When a B substitutional on Si (B(Si)) in orthorhombic titanium disilicide (TiSi₂) [Cmcm] (Si site, Wyckoff 4c, nearest neighbor Si, dNN = 2.38 Å) is calculated with r2SCAN + defect scattering theory (remark: not checked against measurements), the orientationally averaged specific residual resistivity (dilute limit) is 3.83 μΩ cm per at.%, the a-axis residual resistivity per atomic percent in the dilute limit is 2.95 μΩ cm per at.%, the Δρ0,b/c in the dilute limit is 6.24 μΩ cm per at.% and the specific residual resistivity along the c axis (dilute limit) is 2.30 μΩ cm per at.%.

We ran binary-encounter-Bethe (BEB) theory on Hartree-Fock orbitals with an ωB97M-V threshold on gaseous BCl2I (name: dichloroiodoborane) (remark: not checked against measurements) and found that its total electron-impact ionization cross section at 70 eV is 12.4 Å², its total electron-impact ionization cross section at 100 eV is 11.7 Å², its total electron-impact ionization cross section at 200 eV is 8.87 Å², its total electron-impact ionization cross section at 500 eV is 5.00 Å² and its total electron-impact ionization cross section at 1000 eV is 2.98 Å².

When interstitial W in rutile SnO2 [P42/mnm] is calculated with DFT (r2SCAN), the net atomic charge of W from Bader analysis, defect charge state +4 is 2.57 e and the net atomic charge of W from Bader analysis, defect charge state +3 is 2.30 e.

We ran PBEsol ΔSCF on r2SCAN geometries on a Ge–vacancy defect pair (Ge(Ga)–V(N)) in hexagonal gallium nitride (charge 0, atom: N with 3 Ga at 1.93 to 1.96 Å and 1 Ge at 1.98 Å, 2.0 Å from the defect) (remark: such values missed their lab check) and found that its change in nitrogen 1s binding energy from its perfect-crystal value is -0.17 eV.